- hydroxylated monoclinic HfO2(-111), with 2.3 terminal OH and 2.3 bridging OH per nm², reaction O-Hf(OMe)3* + H2O → O-Hf(OH)(OMe)2* + MeOH (co-reactant's ligand exchange; following O-H* + Hf(OMe)4 → O-Hf(OMe)3* + MeOH; the grafted Hf is bonded to two O of the surface), 1.31 nm² cell: ωB97M-V//r²SCAN+rVV10 (remark: r2SCAN+rVV10 missed its lab check on barriers; the barrier may be largely the molecule's release from another site) surface reaction barrier from the adsorbed reactant, E_act 1.17 eV, energy of the transition state above the separated reactants -0.16 eV, reverse reaction barrier relative to the adsorbed product state 0.40 eV, ΔE‡_overall, largest rise from any state to a subsequent one, desorption step included 1.45 eV
- Al monovacancy on I4/mmm Al₄Ca(101) with Al termination, bulk-terminated, minimum-surface-energy termination: r²SCAN (remark: not checked against measurements; this ideal face wouldn't be stable in equilibrium) effective formation energy at 300 °C relative to the stoichiometric bulk crystal 0.45 eV
- CO on Co/Si-terminated CoSi(100): r²SCAN+rVV10//rev-vdW-DF2 (remark: the same calculation in rev-vdW-DF2 missed its lab check on binding energies; the slab's lower magnetic state isn't used) free energy of adsorption with harmonic vibrational contributions at 200 °C and 10 Pa -1.10 eV, free energy of adsorption with harmonic vibrational contributions at 300 °C and 10 Pa -0.87 eV, free energy of adsorption with harmonic vibrational contributions at 400 °C and 10 Pa -0.64 eV
- 4H-silicon carbide, complex formed by interstitial F and a Si vacancy (Fᵢ–V_Si), 4H polytype, charge -2, spin 1/2, on the quasi-cubic site of Si, about Cs symmetry, nucleus: C with 3 Si at 1.77 Å, 3.55 Å from the atom with the most spin, mean of 2 alike: DD-PBE0 on HSE06 geometries ¹³C isotropic hyperfine parameter a_iso 9.48 MHz, dipolar ¹³C hyperfine coupling constant T (A∥ = a_iso + 2T) 6.43 MHz, net unpaired spin inside the atomic Voronoi polyhedron 0.065 electrons
- Zr–Au pair (neutral atoms, isolated), lowest state identified, atoms colliding head-on, vs. initial relative kinetic energy: scalar-relativistic Hartree-Fock (remark: not checked against measurements) apsis of the collision at 1 eV 2.124 Å, apsis of the collision at 3 eV 2.001 Å, apsis of the collision at 10 eV 1.753 Å, apsis of the collision at 30 eV 1.487 Å, apsis of the collision at 100 eV 1.205 Å, apsis of the collision at 300 eV 0.967 Å
- a single W adatom on W(110) with Pt in a quarter of its top layer: r²SCAN+rVV10 (remark: the added element's arrangement is assumed) dTS(ad–W), shortest, lowest-barrier hop 2.32 Å, zTS − z_top(clean) for the lowest-barrier hop 1.82 Å, Bader charge in the transition state (TS) of the easiest hop 0.15 e, absolute Hirshfeld spin moment of the adatom at the saddle point of the easiest hop 0.00 μ_B
- an adlayer of CH3 on Al/Co-terminated CoAl(110), 0.91 nm² cell: rev-vdW-DF2 (remark: a forced packing, past saturation) Φ at 13.2 adsorbates per nm² 4.48 eV, layer-averaged Bader charge of the adsorbates at a surface density of 13.2 nm⁻² -0.54 e
- I* + NH₃* → HI* + NH₂* on Al-terminated Al₃Ta(110): optB88-vdW//rev-vdW-DF2 (remark: not checked against measurements) reaction energy at infinite separation of the adsorbed species 1.07 eV